According to DFT-PBEsol, TlIn₄I₅ (space group R3̄m, no. 166) has a lowest optical phonon at the zone centre (negative if imaginary) of 24.64 cm⁻¹. At the DFT-PBEsol level, Hf3Zr3PtNi (space group R3) shows a lowest optical phonon at the zone centre (negative if imaginary) of 77.81 cm⁻¹. According to DFT (LDA), Co₄PdCu (space group P6̄, no. 174) has a lowest optical phonon at the zone centre (negative if imaginary) of 147.9 cm⁻¹. According to MACE-MPA-0 (machine-learned potential), Sc₉Al₃N₂ (space group P3̄m1, no. 164) has a lowest optical phonon at the zone centre (negative if imaginary) of 104.3 cm⁻¹. At the DFT-HSE06 level, Hf₃Ta₃GeSi₂ (space group P6̄2m, no. 189) shows a lowest optical phonon at the zone centre (negative if imaginary) of -138.1 cm⁻¹. At the rev-vdW-DF2 level, Zr2GePTe2 (space group P-4m2) shows a lowest optical phonon at the zone centre (negative if imaginary) of 65.58 cm⁻¹, a reflectance at 589 nm of 46.43 %, a refractive index at 589 nm of 4.125, an extinction coefficient at 589 nm of 2.130, a refractive index at 193 nm of 1.565 and an extinction coefficient at 193 nm of 2.271. According to MACE-MPA-0 (machine-learned potential), Pb₂Sn₂MgS₅ (space group R3m, no. 160) has a lowest optical phonon at the zone centre (negative if imaginary) of 29.34 cm⁻¹. According to SevenNet-0 (machine-learned potential), NaLi3Nb4O12 (space group Im-3m) has a lowest optical phonon at the zone centre (negative if imaginary) of -257.4 cm⁻¹. At the MACE-MPA-0 (machine-learned potential) level, Ti3TaRu3Co (space group P4mm) shows a lowest optical phonon at the zone centre (negative if imaginary) of 59.76 cm⁻¹. At the PET-OMat-S+D3(BJ) (machine-learned potential) level, SnTiBr6 (space group C2/m) shows a lowest optical phonon at the zone centre (negative if imaginary) of -29.86 cm⁻¹. At the MACE-MPA-0 (machine-learned potential) level, Ca₂AgGe₂ (space group C2/m, no. 12) shows a lowest optical phonon at the zone centre (negative if imaginary) of 51.10 cm⁻¹. According to PET-OMAD-S (machine-learned potential), IrRh₆Cd (space group P4/mmm, no. 123) has a lowest optical phonon at the zone centre (negative if imaginary) of 105.9 cm⁻¹. According to PET-OMat-S (machine-learned potential), Hf₃Ni (space group Cmcm, no. 63) has a lowest optical phonon at the zone centre (negative if imaginary) of 48.24 cm⁻¹. At the DFT-r2SCAN level, WTaMoNi₅ (space group Cm, no. 8) shows a lowest optical phonon at the zone centre (negative if imaginary) of 60.84 cm⁻¹. According to MACE-MPA-0 (machine-learned potential), NaAu₅Zn (space group I4̄m2, no. 119) has a lowest optical phonon at the zone centre (negative if imaginary) of 22.98 cm⁻¹. According to MACE-MPA-0 (machine-learned potential), FeCo3Pt3 (space group Cm) has a lowest optical phonon at the zone centre (negative if imaginary) of 77.33 cm⁻¹.